Computed values

HISS run on an O vacancy near the interface of GeO2 on Ge(001), 0.4 Å into the amorphous GeO2 from interface 1, at a site bonded to 2 Ge (remark: one site in one model; one charge is only metastable; not converged with the cell's size; the same calculation in HSE06 missed its lab check) finished: trap energy ET − EV for the +2/+1 transition, referenced to the Ge valence band = -0.08 eV, trap energy ET − EV for the +2/0 transition, referenced to the Ge valence band = -0.14 eV